Computed values

With HSE, we obtain for cubic CaO4Sr3 (Pm-3m, cubic) an E_f of -2.8 eV/atom.
With r2SCAN+rVV10, we obtain for orthorhombic As2MgSr2 (Ibam, orthorhombic) an E_f of -1.3 eV/atom.
With G₀W₀@r2SCAN, with spin-orbit coupling where it matters, averaged at 300 K, over all directions, we obtain for rhombohedral Cd4Se5Zn (R3m, rhombohedral) a G₀W₀ mean hole effective mass mh* of 0.779 m₀.
With r2SCAN+U, we obtain for monoclinic BaCu2O10PtSr2Y2 (Cm, monoclinic) (remark: with a line 90% as strong at 321 cm⁻¹) a position of the strongest IR band of 493 cm⁻¹.
Calculations on B2 AgSc (Pm-3m, cubic) with r²SCAN yield a density of 6.37 g/cm³, an energy relative to competing phases of -23 meV atom⁻¹, a cohesive energy of the solid of 3.71 eV/atom and a DOS at the Fermi level of 0.68 per eV per atom.
With r²SCAN, we obtain for monoclinic CdMg2Se3 (Cc, monoclinic) an E_f of -1.2 eV/atom.
With AMSET without the carriers' screening of phonons (r2SCAN's bands fitted to HSE06's, with spin-orbit coupling), we obtain for perovskite BiO3Sr an AMSET-calculated hole mobility μh at 600 K of 6 cm2/V·s, a peak thermoelectric power factor (PF) for holes calculated with AMSET at 600 K of 9.8 μW/(cm K²), a Seebeck coefficient calculated with AMSET at 600 K and a hole concentration of 10¹⁹ cm⁻³ of 477 μV K⁻¹, a ZT_max (p-type, T = 600 K, κph assumed) of 0.44, an AMSET hole mobility along the second-best axis at 600 K of 7 cm2/V·s and an intrinsic hole–polar-phonon scattering rate at 600 K of 340.5 per ps.
Calculations on hexagonal ClGd2Ni2 (P-6m2, hexagonal) with r2SCAN+rVV10 yield a G-modulus of 17 GPa and an elastic modulus of 47 GPa.
With r2SCAN+rVV10, we obtain for triclinic In2S5Te (P1, triclinic) a volume per atom of 28 Å³/atom.
With r²SCAN, we obtain for Ni2GeO4 (Fd-3m) a volume per atom of 10 Å³/atom.
With HSE, we obtain for tetragonal CrO4Sb (I41md, tetragonal) a calculated smallest valence-to-conduction band separation at the same k-point of 3.33 eV.
Calculations on the cubic Ni2Sc (111) surface (Fd-3m, cubic) (non-spin-polarized) with r²SCAN yield a surface energy σ of 2.1 J m⁻².